Computed values

r2SCAN+rVV10 predicts that the reaction O-H* + (O)2Zr(NEtMe)2* → (O)3Zr(NEtMe)* + HNEtMe (later ligand exchange; following O-H* + Zr(NEtMe)4 → O-Zr(NEtMe)3* + HNEtMe and then O-H* + O-Zr(NEtMe)3* → (O)2Zr(NEtMe)2* + HNEtMe; the grafted Zr is bonded to two O of the surface) on a-SiO2 (4.1 OH/nm²) (1.45 nm² supercell) (remark: one patch of a glass that a learned potential made) has a calculated gap of the thin slab with its surface states (before the step) of 3.93 eV.